Calculated properties

Task: estimate the harmonic transition-state theory on rev-vdW-DF2 result for *MoOBr → *MoBr + *O over Mo(321) (remark: this method missed its lab check on barriers; the barrier may be far too high, as the path may not begin at the reactant's lowest pose).
Answer: 200 °C forward rate constant, log10(k/s⁻¹) 6.0, 300 °C forward rate constant, log10(k/s⁻¹) 7.2, 400 °C forward rate constant, log10(k/s⁻¹) 8.1 and log10 k_b (s⁻¹ per site, unit coverages) at 300 °C 5.9

Q: What does harmonic transition-state theory on r2SCAN+rVV10//rev-vdW-DF2 give for the dissociation step *CCHC(C)CH(C)O → *CCHC(C)CHO + *C on the (10-11) facet of Ru (remark: the same calculation in rev-vdW-DF2 missed its lab check on barriers)?
A: The 200 °C forward rate constant, log10(k/s⁻¹) is 8.4, the 300 °C forward rate constant, log10(k/s⁻¹) is 9.3, the 400 °C forward rate constant, log10(k/s⁻¹) is 9.9 and the log10 k_b (s⁻¹ per site, unit coverages) at 300 °C is -2.1.